First-principles data

- AlRuNb (P-6m2, hexagonal): PET-OMAD-S (machine-learned potential) formation energy -0.30 eV/atom
- MgBa2O3 (Immm, orthorhombic): DFT-LDA formation energy -2.58 eV/atom